First-principles data

Within HSE12s+SOC, ZrS2Br2 [C2/m] is found to have a calculated band gap of 2.36 eV.
Within DD-PBE0, LiSeTeY [No. 156] is found to have a calculated band gap of 2.59 eV.